Computed values

With DD-r2SCAN + one-dimensional multiphonon theory with HSE06 coupling, we obtain for the hydrogen–sulfur complex (H_i–S_As) in zinc-blende GaAs (spin-polarized, total moment 0 μB at charge state +2 and 1 μB at charge state +1, not the lowest-energy structure but a metastable one at charge state +1) (remark: one charge is never the lowest (negative U); the pair isn't bound at some charges; from an extrapolated curve; such values missed their lab check badly, and real capture can be far faster) an electron capture cross section by direct multiphonon emission at 300 K for the defect in charge state +2 of 1.8e-13 cm².
Calculations on the surface reaction AlH(CH3)2(ads) → Al(CH3)2(ads) + H(ads) on Al/Ir-terminated IrAl(110) initially covered with PF3 at 2.9 per nm² (surface cell area 1.02 nm²) with rev-vdW-DF2 (remark: this method puts whole depositions too far uphill; a bond is so stretched that an adsorbate may be little more than its pieces) yield a ΔE_rxn (species adsorbed separately) of -0.23 eV.
Calculations on the reaction 3 Cu(s) + Al(CH3)3(g) → Cu3Al(s) + 3/4 C(s) + 9/4 CH4(g) with RPBE//rev-vdW-DF2 (remark: this method missed its lab check, putting depositions too far uphill) yield an E_elec(products) − E_elec(reactants) of -1.89 eV, a reaction free energy at 200 °C with each gas at 1 bar of -2.24 eV, a reaction free energy at 300 °C with each gas at 1 bar of -2.31 eV and a reaction free energy at 400 °C with each gas at 1 bar of -2.38 eV.
Calculations on the reaction IrCp(CO)2* → Ir(cyclo[CCHCHCHCH])(CO)2* + H* on Ir(100) with rev-vdW-DF2 (remark: this method missed its lab check; it probably has a faster way to split) yield an energy of the activated complex relative to the reactant in the gas phase of -4.01 eV.
With LAK on r2SCAN geometries, we obtain for a Zn atom (bonded to 4 O; 3.92 Å from the defect) at an O vacancy with one H 2.3 Å away (charge +1; as H on metal; the missing O was bonded to 1 In, 1 Ga and 2 Zn; the metals nearest to the vacant site are Ga at 2.0 Å, Zn at 2.2 Å, Zn at 2.4 Å, In at 3.0 Å and Ga at 3.1 Å) in amorphous InGaZnO4 (remark: such values missed their lab check; a learned potential made the glass) a ⁶⁷Zn NMR quadrupolar coupling parameter C_Q of 28.4 MHz.
With DFT-PBEsol, we obtain for N solute at the Σ19 (116)/[1-10] symmetrical tilt grain boundary of bcc W (one impurity atom per 0.62 nm²) (remark: only its sign in r2SCAN was checked against measurements) a change in Griffith work of interfacial separation per solute atom (Rice-Wang, negative if embrittling), solute kept at the site where cleavage finds it of -0.25 eV.
With DFT-r2SCAN, we obtain for Ar_i diffusion in theta-Al2O3 (path: the lowest for long-range travel along one line, charge 0) (remark: not checked against measurements) an activation energy for migration under hydrostatic strain, volume change -1.5% of 0.347 eV, an activation energy for migration under hydrostatic strain, volume change +1.5% of 0.342 eV, a diffusion barrier at -2% equibiaxial strain in the (001) plane of 0.382 eV, a diffusion barrier at +2% equibiaxial strain in the (001) plane of 0.320 eV, a migration energy at -1% strain under uniaxial stress along [100] of 0.317 eV and a migration energy at +1% strain under uniaxial stress along [100] of 0.367 eV.
With PBEsol on r2SCAN geometries, we obtain for vacancy-mediated migration of silver in TiSi (space group Pnma) (on the Si site, paired with a V_Si, axes b < c < a) (remark: the same calculation in r2SCAN missed its lab check; an upper bound) an Ea for diffusion at constant cv of 2.86 eV.
With HISS, we obtain for a regular Ge-Ge bond with added NH near the interface of nitrided GeO2 on Ge(001) (1.1 Å on the germanium side of interface no. 2) (remark: one site in one model; a metastable level in HSE06; a lower structure may be missing; a nearby site is lower; a lower state of another sort isn't counted; its rebonding leaves an atom further out short of a bond; the same calculation in HSE06 missed its lab check) a (+2/+1) charge transition level above the Ge VBM of 0.22 eV.
Calculations on an O atom (bonded to 1 Ga and 2 Zn; to 1 Ga and 3 Zn without the defect; 1.72 Å from the defect) at interstitial H (charge -1; as a hydroxyl; nearest metals Ga at 2.5 Å, Zn at 2.6 Å, Zn at 2.7 Å, Zn at 2.8 Å and Ga at 2.8 Å) in a-GaZnO (Ga:Zn = 1:2) with DFT-r2SCAN (remark: such values missed their lab check; a learned potential made the glass; metals trap two of the electrons, and in HSE06 such forms are almost never as stable as charge +1; the sign means little, as η is near 1) yield a ¹⁷O quadrupolar coupling constant C_Q of -3.88 MHz and a quadrupolar asymmetry of 0.98.
With HSE06 on r2SCAN geometries, we obtain for an In atom (bonded to 6 O; 3.75 Å from the defect) at an O vacancy (charge 0; the missing O was bonded to 4 In; nearest metals In at 1.7 Å, In at 2.0 Å, In at 2.5 Å, In at 2.9 Å and Zn at 3.7 Å) in amorphous In-Ga-Zn oxide (In:Ga:Zn = 10:1:1) (remark: such values missed their lab check, which had only other elements; a learned potential made the glass) an indium-115 quadrupolar coupling C_Q of 258 MHz.
With RPBE, we obtain for N diffusion along the Σ11 (332)[1-10] symmetric tilt grain boundary in bcc Mo (remark: the same calculation in r2SCAN missed its lab check) a segregation energy from the Mo lattice interior, most stable bulk site as reference (negative = stable segregation) of -2.11 eV.
With DFT-r2SCAN, we obtain for Mg at the fcc Rh Σ5 (310)[001] symmetric tilt GB (solute on the Rh site 0.6 Å away from the interface plane, boundary area of 0.91 nm² per solute atom) (remark: this method missed its lab check) a segregation energy ΔE_seg from a bulk Rh substitutional site (negative if bound) of 0.07 eV.
Calculations on a sodium-on-gallium substitution (NaGa) in β-Ga2O3 (Ga site, CN = 6 (O), d_avg = 2.00 Å, M = 1 μB (q = +1), 0 μB (q = 0)) with DD-r2SCAN (remark: the host also self-traps holes; such values missed their lab check) yield an Eem^vert (h⁺ capture, initial q = 0) of 0.43 eV and a Franck-Condon photoionization energy for hole release from charge +1 of 3.16 eV.
Calculations on an antimony-on-lanthanum substitution (SbLa) in hexagonal La2O3 (space group P-3m1) (spin-polarized, total moment 1 μB at charge state -1 and 0 μB at charge state -2, not the lowest-energy structure but a metastable one at charge state -2) with DFT-HSE06 (remark: one charge is never the lowest (negative U); the host also self-traps holes; from an extrapolated curve; such barriers missed their lab check, and real ones can be far lower) yield a classical hole trapping barrier from configuration-coordinate potential energy curves, defect charge -2 before capture of 2.34 eV.
With LC-ωPBE-D3(BJ)/SMD//B3LYP-D4 with no outer waters, we obtain for the aqueous conversion of [Sn(NH3)(H2O)4]²⁺ (roughly square pyramidal, singlet) to [Sn(NH3)(H2O)5]²⁺ (pentagonal pyramidal, singlet) (atom balance closed with H2O(liq)) (remark: not checked against measurements) a standard Gibbs free energy change at 25 °C of 7.6 kJ/mol.
With HSE06 ΔSCF, we obtain for an O atom (bonded to 1 H at 0.98 Å and 2 Al at 1.80 to 1.81 Å; bonded to the added H; 0.5 Å into the amorphous SiO2 from the interface) at interstitial H (charge +1; 1.5 Å into the amorphous SiO2 from the interface) in a stack of amorphous Al2O3 on an amorphous SiO2 substrate (remark: atoms' shifts narrowly missed their lab check; one small model of the interface; includes a wider rearrangement of the stack; includes this model's interface dipole) an O 1s binding energy shift relative to the average inside the defect-free amorphous Al2O3 of 2.69 eV.
With DD-RSH-CAM, we obtain for a potassium-on-tantalum substitution (KTa) in orthorhombic Ta3N5 (8f site, 6-fold N coordination, ⟨d⟩ = 2.09 Å) (remark: a charge may not be stable) an emission FWHM at 300 K for electron capture in charge state +3 of 0.56 eV.
With HSE06 on r2SCAN geometries, we obtain for an In atom (bonded to 6 O; 3.44 Å from the defect) at an O vacancy holding one H (charge +1; as H on metal; the missing O was bonded to 3 In; nearest metals In at 2.1 Å, In at 2.2 Å, In at 2.3 Å, In at 3.1 Å and In at 3.2 Å) in amorphous In2O3 (remark: such values missed their lab check, which had only other elements; a learned potential made the glass) an indium-115 quadrupolar coupling C_Q of -215 MHz.
With HISS, we obtain for a technetium-on-zirconium substitution (TcZr) in monoclinic ZrO2 (space group P21/c) (spin-polarized, total moment 2 μB at charge state -3 and 1 μB at charge state -4, not the lowest-energy structure but a metastable one at charge state -3) (remark: one charge is never the lowest (negative U)) a generalised configuration coordinate offset ΔQ between the -3 and -4 charge states of 7.95 amu^½ Å and a max. atomic displacement, -3/-4 of 0.94 Å.
With DFT-r2SCAN, we obtain for an O atom (bonded to 2 In and 1 Ga; 3.04 Å from the defect) at an O vacancy holding two H (charge +2; as one H on metal and a hydroxyl; the missing O was bonded to 1 In and 2 Ga; nearest metals Ga at 1.9 Å, In at 1.9 Å, Ga at 3.1 Å, Ga at 3.2 Å and Ga at 3.6 Å) in amorphous 2:3:1 indium-gallium-zinc oxide (remark: not checked against measurements; a learned potential made the glass; includes a lasting rearrangement of the glass; without the cell's charged background, about 0.2 eV higher per unit of positive charge; with the core hole its sign may differ) an initial-state O 1s core-level binding energy shift relative to the O average in the defect-free film of 0.18 eV and an initial-state contribution to the O 1s binding energy shift, referenced to the same atom with no defect present of 0.11 eV.
Calculations on Sn on Ga's site next to interstitial H in wurtzite GaN (space group P63mc) (net spin 1 μB at charge +1 and 0 μB at charge 0, in a metastable form at charge +1) with DFT-HSE06 (remark: one charge is never the lowest (negative U); such values missed their lab check) yield an emission FWHM at 0 K for electron capture in charge state +1 of 0.57 eV.
Calculations on gaseous MoS3 (name: molybdenum trisulfide) with B2GP-PLYP-D3(BJ)//ωB97X-D3(BJ) (remark: not checked against measurements; spin-contaminated; this method's vertical and adiabatic electronic energies are in an impossible order, so at least one is poor) yield an ionization energy without geometry relaxation of 9.32 eV.
With TASK, we obtain for interstitially incorporated C close to where the SiO2 film meets the 4H-SiC(11-20) substrate (in a-SiO2, 0.7 Å from interface 2, nearest neighbours 1 C + 1 O (q = +2) and 1 O + 2 Si (q = -2)) (remark: one site in one model; includes a wider rearrangement of the stack; the defect moves or rebonds away from this site; its depth differs with its charge; the same calculation in HSE06 missed its lab check) an effective U for charge state -1 of 0.44 eV.
Calculations on an In atom (neighbours O at 2.04, 2.06, 2.10, 2.20 and 2.47 Å; nearest metal Zn at 3.18 Å) in a-InZnO (In:Zn = 1:2) (quenched sample no. 4, free of defects) with HSE06 ΔSCF on r2SCAN geometries (remark: not checked against measurements; a learned potential made the glass) yield a ΔBE(In 3d) relative to the In mean in the defect-free film of 0.14 eV.
With rev-vdW-DF2 on r2SCAN+rVV10 geometries, we obtain for one He atom in amorphous LaAlO3 (at one cell's bottleneck, in a ring of 2 Al, 2 La and 4 O atoms, centred 1.83 Å from the nearest atom of the undisturbed glass, closest contact He to O 2.09 Å) (remark: not checked against measurements; a learned potential made the glass; the top is approximate, as no saddle converged) a permeation activation energy EP (maximum along the most favorable pathway through the glass, measured from the free gas) of 1.47 eV and a diffusion barrier (highest point on the lowest-barrier path through the glass, relative to the lowest-energy site) of 1.28 eV.
Calculations on an O vacancy with one H 3.6 Å away (charge 0; as H on metal; the missing O was bonded to 2 In and 2 Zn; the metals nearest to the vacant site are In at 1.9 Å, In at 2.2 Å, Zn at 2.3 Å, Zn at 2.5 Å and In at 3.5 Å) in amorphous 1:1:4 indium-gallium-zinc oxide with HSE06 on r2SCAN geometries (remark: not checked against measurements; a learned potential made the glass; it may ionize in a larger cell; this form is never the stable one in HSE06) yield a second-moment width √M2 of the full In, Ga and H ESR hyperfine envelope of 280.6 mT, a standard deviation of the full EPR spectrum due to In, Ga and H hyperfine splittings excluding the largest-contributing nucleus of 112.4 mT and a PR_spin (fraction of cell, ≈160 atoms) of 0.051.
Calculations on the reaction Al* + 3 F* + 2 PEt3(g) → Al vacancy + AlF3(PEt3)2(g) at a top Al atom (originally bonded to 5 F) on α-AlF3(01-12), five-coordinated site (1.92 nm² surface cell) with rev-vdW-DF2//r2SCAN+rVV10 (remark: not checked against measurements) yield an overall reaction energy, normalised to the number of atoms removed of 2.58 eV.
With HSE06-D3(BJ)//r2SCAN+rVV10, we obtain for the reaction AlCl2* → AlCl* + Cl* (decomposition of an adsorbed fragment; the group's Cl moves to a surface Si atom that is three or more bonds from its site) at neighbouring atoms of two dimers in one row (Si-AlCl2 and Si-Cl) on otherwise clean Si(001)-(2×1) (2.36 nm² supercell) (remark: its k-points omit Γ, so the gap may be too wide; the surface rearranged as it relaxed) a calculated HOMO–LUMO gap of the thin slab before reaction (including surface states) of 0.91 eV, a highest occupied level of the slab relative to the vacuum level before the reaction of -5.75 eV, a slab LUMO energy relative to vacuum before the reaction step of -4.83 eV, a calculated E_gap (thin slab, incl. surface states, TS) of 1.02 eV and a calculated thin-slab Eg including surface states in the adsorbed-product state of 1.03 eV.
Calculations on a van der Waals stack of 4 MoSe2 monolayers in the order AbA, BcB, CaC, BcB (bottom-up stacking notation, uppercase anions) with optB86b-vdW (remark: not checked against measurements; sensitive to the choice of valence shells) yield an interlayer binding energy per unit area per interface of 24.98 meV/Å^2.
Calculations on an O atom (neighbours Ga at 1.82 Å (which has 4 O), In at 2.08 Å (6 O), In at 2.13 Å (5 O)) in amorphous 3:1:1 indium-gallium-zinc oxide (quenched sample no. 6, free of defects) with r2SCAN ΔSCF (remark: not checked against measurements; a learned potential made the glass) yield a ΔBE(O 1s) relative to the O mean in the defect-free film of -0.04 eV.
With transition-state theory with Eckart tunneling on r2SCAN-D4//ωB97X-D3(BJ), we obtain for the gas-phase protolysis WCl5I + HI → WCl4I2 + HCl (remark: the same calculation in ωB97M-V missed its lab check on rates) a log₁₀ of the rate coefficient in cm³ molecule⁻¹ s⁻¹ at 100 °C in the high-pressure limit of -31.1, a log₁₀ of the rate coefficient in cm³ molecule⁻¹ s⁻¹ at 200 °C in the high-pressure limit of -27.3, a log₁₀ of the rate coefficient in cm³ molecule⁻¹ s⁻¹ at 300 °C in the high-pressure limit of -24.8 and a log₁₀ of the rate coefficient in cm³ molecule⁻¹ s⁻¹ at 400 °C in the high-pressure limit of -23.0.